{"compound": "trigonal V₂NbS₂Se₄", "space_group": "P3m1", "system": "spins ferromagnetic", "method": "HSE03", "calculated band gap [eV]": 0.00}
{"compound": "rhombohedral Al₃InPSb₃", "space_group": "R3m", "system": "on the lattice of GaAl3PSb3", "method": "DFT-LDA", "calculated smallest direct gap [eV]": 0.526}
{"compound": "orthorhombic SnSi₂O₆", "space_group": "C222", "system": "+2.4% biaxial strain in the (001) plane", "method": "r2SCAN meta-GGA", "energy relative to the unstrained cell [meV/atom]": 5.255, "mean in-plane stress, positive in tension [GPa]": 2.304}
{"compound": "tetragonal Rh₂MnTi", "space_group": "P4/mmm", "system": "on the lattice of ScMnRh2", "method": "WC", "orbital moment of the most magnetic element [μB]": 0.025}
{"compound": "Rb2KRuF6", "space_group": "Fm-3m", "method": "r²SCAN+SOC", "magnetic moment [μB per atom]": 0.10}
{"compound": "monoclinic V₂PdS₆", "space_group": "C2/m", "method": "rev-vdW-DF2", "volume [Å³ per atom]": 17.0}
{"compound": "SnF4", "space_group": "C2/c", "system": "at 4 GPa", "method": "rVV10", "remark": "without LO-TO splitting", "highest zone-center phonon [cm⁻¹]": 513}
{"compound": "tetragonal SnRh₄Sc₂Ge", "space_group": "P4/nmm", "method": "PET-OMat-S (machine-learned potential)", "lowest optical phonon at the zone centre (negative if imaginary) [cm⁻¹]": 62.18}